crystal	symmetry	system	method	remark	formation enthalpy [eV]
tetragonal LiCuGa2S4	I-42m	neutral Ga monovacancy, 32-atom simulation cell, with respect to the elemental phases	LDA	doubtful: it includes the strain energy of another functional's geometry	4.6